Computed values

rMS-RPBEl run on Bi₄CdGe₂Zn in I-4 finished: D(E) averaged from about 0.2 eV below to about 0.2 eV above EF = 0.129 states/eV per atom
r2SCAN run on Al₂B₆Ga in R-3m finished: D(E) averaged from about 0.2 eV below to about 0.2 eV above EF = 0.118 states/eV per atom
r2SCAN run on CInScTi₂ in P4/mmm finished: D(E) averaged from about 0.2 eV below to about 0.2 eV above EF = 0.623 states/eV per atom
MS-PBEl run on Ca₂ScSe₃ in Immm, lattice fixed to that of Ca₂LaSe₃ finished: D(E) averaged from about 0.2 eV below to about 0.2 eV above EF = 0.526 states/eV per atom
HSEsol+SOC run on Mo₅Ta₃ in P4mm finished: D(E) averaged from about 0.2 eV below to about 0.2 eV above EF = 0.423 states/eV per atom
LDA run on Ba₂Ge₂RhRu in P-4m2 finished: D(E) averaged from about 0.2 eV below to about 0.2 eV above EF = 0.598 states/eV per atom
LDA (VWN) run on hcp Ti, under biaxial strain of +2.4% in the (10-10) plane, other dimensions fixed finished: D(E) averaged from about 0.2 eV below to about 0.2 eV above EF = 1.293 states/eV per atom, average Fermi velocity = 2.467 10⁵ m/s
HSE06 run on LaNSn in P4/nmm finished: D(E) averaged from about 0.2 eV below to about 0.2 eV above EF = 0.671 states/eV per atom, Voigt–Reuss–Hill shear modulus = 6.69 GPa, modulus of elasticity (Hill average) = 18.76 GPa, stiffness matrix element C11 = 60.69 GPa, stiffness matrix element C12 = 54.96 GPa, stiffness matrix element C13 = 13.60 GPa
HSE06 run on Ba₄GeP in P4/mmm finished: D(E) averaged from about 0.2 eV below to about 0.2 eV above EF = 0.546 states/eV per atom, Voigt–Reuss–Hill shear modulus = 12.48 GPa, modulus of elasticity (Hill average) = 32.44 GPa, stiffness matrix element C11 = 43.36 GPa, stiffness matrix element C12 = 25.26 GPa, stiffness matrix element C13 = 12.37 GPa
LDA run on Al₃CuTi₂ in P3m1 finished: D(E) averaged from about 0.2 eV below to about 0.2 eV above EF = 0.713 states/eV per atom
TM run on B2 FeSi, (110) biaxial strain, ε = +2% (remark: doubtful: the average over energy may be far from the value at the Fermi level itself, and can even change the other way) finished: D(E) averaged from about 0.2 eV below to about 0.2 eV above EF = 0.331 states/eV per atom
PBEsol run on CuNbNi₂ in P4/mmm finished: D(E) averaged from about 0.2 eV below to about 0.2 eV above EF = 1.059 states/eV per atom, average Fermi velocity = 2.684 10⁵ m/s
WC run on Rh2CuAl in I4/mmm, on the lattice of Pt2CuAl finished: D(E) averaged from about 0.2 eV below to about 0.2 eV above EF = 1.065 states/eV per atom, average Fermi velocity = 3.392 10⁵ m/s
r2SCAN run on Ag₂Al in C2/m finished: D(E) averaged from about 0.2 eV below to about 0.2 eV above EF = 0.280 states/eV per atom
rev-vdW-DF2 run on GePt₂ in I4/mmm finished: D(E) averaged from about 0.2 eV below to about 0.2 eV above EF = 0.280 states/eV per atom, average Fermi velocity = 10.12 10⁵ m/s
PBEsol run on CuHfTi in P4/nmm finished: D(E) averaged from about 0.2 eV below to about 0.2 eV above EF = 0.612 states/eV per atom, Voigt–Reuss–Hill shear modulus = 59.24 GPa, modulus of elasticity (Hill average) = 154.8 GPa, stiffness matrix element C11 = 213.5 GPa, stiffness matrix element C12 = 78.24 GPa, stiffness matrix element C13 = 108.6 GPa
optB86b-vdW run on MgHf2Au3 in P4/mmm, at 10 GPa finished: D(E) averaged from about 0.2 eV below to about 0.2 eV above EF = 0.706 states/eV per atom
r2SCAN run on B19 IrMo in Pmma, (001) biaxial strain, ε = -1% finished: D(E) averaged from about 0.2 eV below to about 0.2 eV above EF = 0.663 states/eV per atom, average Fermi velocity = 5.831 10⁵ m/s, energy relative to the unstrained structure = 6.609 meV per atom, average in-plane normal stress (+ tensile, − compressive) = -7.419 GPa
PBEsol+D3 run on LuAl2Si2 in P-3m1, -0.8% biaxial strain in the (0001) plane finished: D(E) averaged from about 0.2 eV below to about 0.2 eV above EF = 0.296 states/eV per atom, energy relative to the unstrained structure = 1.365 meV per atom, average in-plane normal stress (+ tensile, − compressive) = -1.325 GPa
GAM run on F₅S₂Si in C2/m finished: D(E) averaged from about 0.2 eV below to about 0.2 eV above EF = 0.163 states/eV per atom
r²SCAN+SOC run on Nb₃Sc₄Se in Cmmm finished: D(E) averaged from about 0.2 eV below to about 0.2 eV above EF = 0.943 states/eV per atom
vdW-DF run on Ir₃LiTi₂ in P4/mmm finished: D(E) averaged from about 0.2 eV below to about 0.2 eV above EF = 0.372 states/eV per atom
LDA run on Hf₃InZn₂ in P4/mmm finished: D(E) averaged from about 0.2 eV below to about 0.2 eV above EF = 0.737 states/eV per atom
rev-vdW-DF2 run on AlCuPt in Ama2 finished: D(E) averaged from about 0.2 eV below to about 0.2 eV above EF = 0.340 states/eV per atom